compound & case & theory & remark & result \\
\hline
Ruddlesden-Popper-type Sr$_5$Hf$_4$O$_{13}$ & mechanically clamped, single domain, 0 K, stress-free Cmc2_1 with a ≤ b along the ideal RP cell & PBEsol & not checked against measurements & static dielectric constant along a 28.9; static permittivity ε$_b$ 28.9; static ε$_r$ along c 21.9 \\
perovskite-phase BaTiO$_3$ with Y occupying 1 of the Ti sites and F occupying 1 of the O sites in 8 formula units & lowest-energy config. found, stress = 0, SG P1, pseudocubic a ≤ b ≤ c, single domain, 0 K, const. strain & PBEsol & the same calculation in r2SCAN+rVV10 missed its lab check; the cell is polar, so this may be a frozen ferroelectric's response & static dielectric constant along a 40.5; static ε$_r$ along c 28.8 \\